r2SCAN predicts that the BaCa₂O₃(101̄0) surface (P3̄m1, no. 164) has a surface energy of 0.73 J/m².
r2SCAN+rVV10 gives the CaY₂Se₄(112) surface (I4̄2d, no. 122) a surface energy of 0.77 J/m².
PBEsol gives the LaTi₃VN₅(001) surface (Pmmn, no. 59) a surface energy of 0.88 J/m².
r2SCAN predicts that the OsIrSiP₇(100) surface (P2₁, no. 4) has a surface energy of 1.59 J/m².
r2SCAN+rVV10 gives the BaAc₂GeSe₂(013) surface (Pmma, no. 51) a surface energy of 0.62 J/m².
r2SCAN+rVV10 predicts that the GaAlS₃(0001) surface (P321, no. 150) has a surface energy of 0.11 J/m².
r2SCAN predicts that the (321) surface of A15 Zr3Sn (Pm-3n) has a surface energy of 1.63 J/m².
r2SCAN gives the Gd₈AgGa₇O₂₄(100) surface (P2₁/c, no. 14) a surface energy of 1.31 J/m².